Computed values

* Na atom occupying an Nb site in amorphous NbN, average over sites: RPBE on r2SCAN geometries (remark: not checked against measurements; a learned potential made the glass; sites were chosen for an easy hop of the host's atom) energy gained on bringing a Nb vacancy from far away to a neighbouring site 0.18 eV, energy barrier for hopping into an adjacent Nb vacancy 0.33 eV, excess activation energy of vacancy-mediated hopping over Nb's own (hop barrier difference less vacancy binding) -1.61 eV